DFT results

| compound | case | method | remark | vertical level above valence band of Si0.5Ge0.5 (charge 0 to -1) [eV] | relaxation energy after the vertical transition (charge 0 to -1) [eV] | vertical level above valence band of Si0.5Ge0.5 (charge -1 to 0) [eV] | relaxation energy after the vertical transition (charge -1 to 0) [eV] | mass-weighted displacement ΔQ between the charge states (0/-1) [amu^½ Å] |
|---|---|---|---|---|---|---|---|---|
| Si vacancy near the interface of coherently strained Si0.5Ge0.5 on a Si(001) substrate | 3.4 Å into the Si from interface 1, Si coordination 4 | HSE06 | one site in one model; the defect moves or rebonds away from this site; this method missed its lab check; includes rebonding | 0.47 | 0.24 | -0.04 | 0.27 | 9.8 |